Simulation summary

When the reaction NH2* → NH* + H* (decomposition of an adsorbed fragment; the group's H moves to a surface N atom that is three or more bonds from its site, and its N atom bonds to a surface In atom that is two bonds from its site) at two bonded surface atoms (In-NH2 and N-H) on otherwise clean InN(11-20) surface (A = 1.40 nm² per surface cell) is calculated with r2SCAN+rVV10, the transition-state interatomic distance of the H–N bond made in the reaction is 1.22 Å, the transition-state interatomic distance of the N–In bond made in the reaction is 2.34 Å, the R(N-H) in the transition-state geometry, bond broken is 1.39 Å and the lower bound on ν‡ (imaginary mode, absolute value) is 1235 cm-1.